DFT results

HfTa2Ge6 (space group C222); SevenNet-l3i5 (machine-learned potential); formation energy -0.3 eV/atom
manganese sulfide MnS$_{2}$ (space group P$\bar{1}$, #2); LDA (remark: doubtful: it includes the strain energy of another functional's geometry); formation energy -0.8 eV/atom; vs lab value: MnS2 (hauerite, Pa-3): formation enthalpy = -223.8 kJ/mol (298 K)